orthorhombic BeSiAs2 (space group Pmn2_1) by r²SCAN (remark: doubtful) → hole mass (harmonic mean over directions) 0.411 m_e